Ta2FeCu [#123], cell parameters taken from Hf2FeCu / PBEsol (remark: doubtful) / mean Fermi velocity 2.584 10⁵ m/s
ScHf2Fe9 [#166], +3% biaxial strain parallel to (0001) / PBEsol / volume 13.4 Å³ per atom
C10H6Cl2N4 [#2] / rVV10 / volume 11.4 Å³ per atom
ZnIr2Ge [#225] / LDA / Poisson's ratio (Hill average) 0.394 / longitudinal speed of sound in a polycrystal 4.668 km/s / transverse speed of sound in a polycrystal 1.952 km/s / elastic Debye temperature 276.6 K
Ag3In2 [#70] / r2SCAN (remark: doubtful) / energy relative to the P-3m1 structure 53.00 meV/atom
cubic double perovskite Sr2AlTaO6, +0.5% biaxial strain parallel to (110) / PBEsol / theoretical smallest direct gap 3.538 eV
CGa4Cl6O [R3m] / DD-PBE0 / theoretical band gap 4.29 eV
CdSnZn2Te4 [#82], -0.75% biaxial strain parallel to (001) / r2SCAN / energy relative to the unstrained cell 0.463 meV/atom / mean in-plane stress, positive in tension -0.264 GPa
BaCo2GaAs [#67], spin-unpolarized / N12 (remark: doubtful: it includes the strain energy of another functional's geometry) / energy relative to the ferromagnetic start 0.77 meV per Co atom
YMn2GeSi [#107] / r2SCAN (remark: doubtful) / volume 16.4 Å³ per atom
SrMgAg2In2 [#164], (0001) in-plane biaxial strain of +1%, no out-of-plane cell relaxation / HSE12s (remark: doubtful) / energy relative to the unstrained cell 2.209 meV/atom
Zr3Pt2NiGe3 [#156], +0.5% biaxial strain parallel to (11-20) / PBEsol / hole mass (harmonic mean over directions) 0.527 m_e / energy relative to the unstrained cell 0.751 meV/atom / mean in-plane stress, positive in tension 1.302 GPa
TiFePb [#63] / PET-OMat-S (machine-learned potential) / formation energy 0.18 eV per atom
MgCoNi3O8 [#166], -1.5% biaxial strain parallel to (11-20) / PBEsol / density of states within about 0.4 eV of the Fermi level 0.658 states/eV per atom / energy relative to the unstrained cell 3.163 meV/atom / mean in-plane stress, positive in tension -3.447 GPa
ordered SrMg0.5Hg1.5 [#8] / HSE06 / density of states within about 0.2 eV of the Fermi level 0.562 states/eV per atom
CrSiO3 [#51], ↑↑↓ spin order / PBEsol+SOC / largest spin moment on one atom 3.537 μB / largest orbital moment on one atom, in size 0.014 μB / energy relative to the parallel start -83.62 meV per Cr atom
Cd2ZnS2Se [#107] / r2SCAN / lattice constant a 3.869 Å / lattice constant c 16.11 Å / density 5.968 g/cm³ / mean distance to the nearest neighbour 2.574 Å
Sc8Cd3Ag [#12], shear strain of +2.25% between the [010] and [100] directions / PBEsol / density of states within about 0.4 eV of the Fermi level 1.385 states/eV per atom / energy relative to the unstrained cell 0.739 meV/atom / shear stress 0.545 GPa
Hf2VS6 [#148], at a pressure of 2 GPa / r2SCAN+D3(BJ) / change in volume -4.699 %
Al2SeSCl2 [#6] / QSGW / onset of strong absorption (10 per μm) 6.878 eV / reflectance at 589 nm 9.338 % / refractive index at 589 nm 1.880 / extinction coefficient at 589 nm 0.000 / refractive index at 193 nm 2.376 / extinction coefficient at 193 nm 0.011
ordered Hf3Al0.5Ga0.5 [#187] / SevenNet-0 (machine-learned potential) / volume 20.3 Å³ per atom
BeHgZn8Se6Te4 [#5] / HSE06 / volume 25.2 Å³ per atom
Ni2B [#71], at a pressure of 4 GPa / r2SCAN-L / density of states within about 0.4 eV of the Fermi level 0.418 states/eV per atom
Zr2TiS4Se2 [#156] / rev-vdW-DF2 (remark: doubtful: the gap is so narrow that the bands may be crossed or inverted) / theoretical band gap 0.02 eV